Simulation summary

According to HSE06 on r²SCAN geometries, an excess La atom in non-crystalline Si4O5N2 (total charge +1, EF halfway between the band edges, sample mean over cells with the metal at each cell's lowest-energy site) (remark: not checked against measurements; a learned potential made the glass) has an insertion energy relative to an isolated La atom of -6.63 eV.

At the r²SCAN on HSE06 geometries level, S on C's site next to Ti on Si's site in 4H-SiC (space group P63mc) (4H polytype, charge 0, spin 1, on the quasi-cubic site of C and the quasi-cubic site of Si, about C3v symmetry, nucleus: S with 3 Si at 2.16 to 2.17 Å and 1 Ti at 2.31 Å, part of the defect, 2.31 Å from the atom with the most spin) shows a quadrupole coupling constant (QCC) eQV_zz/h for sulfur-33 of 9.41 MHz and a spin density integrated over the atom's Voronoi cell of 0.118 electrons.

At the rev-vdW-DF2 level, the band of the O-H stretch of weakly hydrogen-bonded OH bonded to Si (the higher in wavenumber of 2 such; 2 modes per cell) at the reacting site before the step Mo(CO)6 → Mo(CO)5* + CO on hydroxylated (101) face of α-cristobalite SiO2 with 4.9 OH nm⁻² present as single silanols (in-plane cell area of 1.6 nm²) (remark: not checked against measurements) shows a surface-normal component of the infrared intensity per cell of 6.1 km/mol.

According to optB86b-vdW on r²SCAN geometries, beryllium diffusion by exchange with a vacancy in TaC (tantalum monocarbide) (space group Fm-3m, cubic) (on the C sublattice, in a pair with one C vacancy) (remark: not checked against measurements) has a solute–vacancy binding enthalpy at 0 K (positive when the pair is bound) of 0.06 eV.

At the r²SCAN level, an In atom (bonded to 6 O; 2.78 Å from the defect) at interstitial H (charge +1; as a hydroxyl; nearest metals In at 2.6 Å, Zn at 2.7 Å, In at 2.8 Å, In at 2.8 Å and Ga at 2.9 Å) in amorphous In-Ga-Zn oxide (In:Ga:Zn = 5:1:6) (remark: not checked against measurements; a learned potential made the glass; without the cell's charged background, about 0.2 eV higher per unit of positive charge; with the core hole its sign may differ) shows an initial-state In 1s core-level binding energy shift relative to the In average in the defect-free film of -0.06 eV and an initial-state In 1s core-level binding energy shift relative to the same atom in the defect-free structure of 0.08 eV.

At the PBEsol on rescaled r²SCAN geometries level, the chlorine interstitial in PtAl2 (platinum dialuminide) (space group Fm-3m, cubic) (ground-state site, Cl displaces host Pt from its site, 8-fold Al coordination, ejected Pt off the lattice, Cl supplied by HCl, H2 released) (remark: not checked against measurements; the lowest interstitial has a host atom off its site, which may take a high barrier to reach; in the undisturbed crystal it would dissolve less, bind to vacancies much more strongly and perhaps move faster) shows a solution energy E_sol excluding zero-point energy of 1.21 eV and a solution energy with zero-point vibrational energy (ZPVE) evaluated at the r2SCAN level of 1.19 eV.

According to HSE, the complex formed by a nitrogen substitutional on oxygen and a tin substitutional on indium in bixbyite indium sesquioxide (charge +1, spin 1/2, on the In site with 6 O at a mean 2.18 Å, about C1 symmetry, nucleus: In with 5 O at 2.13 to 2.33 Å and 1 N at 2.22 Å, 2.22 Å from the atom with the most spin) (remark: the isotropic part lacks core polarization) has an isotropic hyperfine coupling constant a_iso for ¹¹⁵In of -143 MHz and a ¹¹⁵In dipolar hyperfine coupling T (A∥ = A_iso + 2T) of -3.34 MHz.

According to r²SCAN ΔSCF on r²SCAN+rVV10 geometries, an N atom (in H3N2; bonded to H and N, and to 2 Ni of the surface) of the adsorbed product of the step N2H4 → NHNH2* + H* (N2H4 dissociates at a bond to H) on clean Ni(111) surface (1.20 nm⁻² coverage) (remark: the product may have lower forms) has an EB(N 1s) (EF = 0, calibrated to one experimental line) of 398.92 eV.

At the r²SCAN on HSE06 geometries level, the complex formed by substitutional tellurium and substitutional tellurium in Si (elemental silicon) (charge +1, spin 1/2, about C3v symmetry, nucleus: Te with 3 Si at 2.57 Å, part of the defect, 4.18 Å from the atom with the most spin) (remark: probably depends on the cell's size; the isotropic part lacks core polarization; in a test radical the isotropic part was over 25% off the all-electron value) shows an A_iso(¹²⁵Te) of -217 MHz and an anisotropic ¹²⁵Te hyperfine constant b (A∥ = a + 2b) of -10.9 MHz.

According to r²SCAN ΔSCF on r²SCAN+rVV10 geometries, an O atom (in C5H2F6O2; bonded to C, and to Si of the surface; accepting an H bond from O) of reacted hexafluoroacetylacetone (enol) (inserted into a surface Ge-Si bond) on dimerized (100) face of Si0.5Ge0.5, each dimer carrying OH on its silicon atom and H on its germanium atom, with the OH groups zigzagging from side to side along the row (0.82 nm⁻² coverage) (remark: its lab check passed, but had no case like this; one random arrangement of the alloy; other products may be lower) has an O 1s BE (vs. E_vac of the adsorbate-free surface, one-point calibration to experiment) of 536.68 eV.

At the HSE level, a bismuth substitutional on silicon in β-trisilicon tetranitride (space group P63/m, hexagonal) (charge 0, spin 1/2, about Cs symmetry, nucleus: Si with 4 N at 1.69 to 1.76 Å, 3.97 Å from the atom with the most spin) (remark: this charge is never the stable one; the isotropic part lacks core polarization) shows a ²⁹Si A-tensor principal component of least magnitude of 3.43 MHz, a median-magnitude eigenvalue of A(²⁹Si) of 5.81 MHz and a largest-magnitude principal value of the ²⁹Si hyperfine tensor of 6.32 MHz.

According to ωB97X-D3(BJ), the SiBr2(NH2)2 + NH3 → SiBr(NH2)3 + HBr protolysis transition state in the gas phase (singlet reaction channel) has a H-Br distance (forming bond) of 1.56 Å and a Mayer's bond order for the nascent hydrogen-bromine bond of 0.75.

According to r²SCAN, Pt migration by the vacancy mechanism in IrSi (space group Pnma) (on Ir's site, paired with a vacancy of Ir, axes b < a < c) has a QTAIM charge of Pt in the ground-state configuration of -1.16 e, a magnetic moment of Pt in the lowest-energy state of 0 Bohr magnetons, a defect-induced volume change upon relaxation, lowest-energy state of -2.5 Å3, a shortest Pt–Si interatomic distance in the most stable configuration of 2.42 Å and a shortest Pt–Ir interatomic distance in the most stable configuration of 2.80 Å.

According to DD-RSH-CAM, Ba on B's site in zinc-blende BP (space group F-43m) (remark: a further charge may be stable; this method missed its lab check) has a minimum stable charge state of -1 e.

According to ωB97M-V/SMD//B3LYP-D4, the second intermediate in the aqueous cleavage of the Si-O bond of Si(OH)3-OH by H3PO4 (6 further explicit waters, etchant at 1 mol/L, associative path; at this point: adduct) has a Si–O(leaving group) Wiberg bond index of 0.40, an IAO atomic charge at the Si centre of 1.88 e and a net atomic charge of the leaving O from IAO population analysis of -0.71 e.

According to HSE06 on r²SCAN geometries, a Zn atom (with a share of the trapped electrons; neighbours O at 1.94, 1.95 and 2.01 Å; nearest metal In at 2.56 Å; 3.58 Å from the defect) at interstitial H (charge -1; as a hydroxyl; nearest metals Zn at 2.3 Å, Zn at 2.4 Å, Ga at 2.6 Å, Zn at 2.6 Å and In at 3.0 Å) in amorphous indium gallium zinc oxide with an atomic ratio of In:Ga:Zn = 1:3:6 (remark: such values missed their lab check; a learned potential made the glass; metals trap two of the electrons, and in HSE06 such forms are almost never as stable as charge +1; includes a lasting rearrangement of the glass) has a C_Q (e²qQ/h) of ⁶⁷Zn of 14.0 MHz and an asymmetry parameter of the nuclear quadrupole interaction of 0.37.